Calculated properties

HSE06 run on Sr24TaV15O64 [R3m] finished: calculated band gap with spin-orbit coupling = 5.28 eV
HSEsol run on PbMg12Cd3Te16 [I-43m] finished: calculated band gap with spin-orbit coupling = 2.09 eV, density = 4.40 g/cm³, energy above competing phases = 27 meV/atom
r²SCAN's bands with HSE06's correction to the gap (with spin-orbit coupling) run on GeSb4Se8 [F-43m], temperature: 300, carriers: electrons, doping: 19 finished: calculated band gap with spin-orbit coupling = 0.82 eV
HSE06 run on Ga7AlSb8 [F-43m] finished: calculated band gap with spin-orbit coupling = 0.69 eV